First-principles data

monoclinic SnCs2Se2S in C2/m by r²SCAN+rVV10 → E_form -1.1 eV atom⁻¹